{"formula": "TiPtS4", "sg": "P-3m1", "xc": "optB88-vdW", "V/N [Å³ per atom]": 19.5}
{"formula": "MoMnN2", "sg": "#187", "case": "pressure: 3 GPa", "xc": "HSEsol", "net magnetic moment μ [μB/atom]": 0.00}
{"formula": "Mg6CdO7", "sg": "R-3m", "xc": "MACE-MPA-0 (machine-learned potential)", "remark": "without LO-TO splitting", "ω_max(Γ) [1/cm]": 593}
{"formula": "Cd2Hg2ZnTe5", "sg": "Imm2", "xc": "DFT-PBEsol", "enthalpy of formation [eV/atom]": -0.26}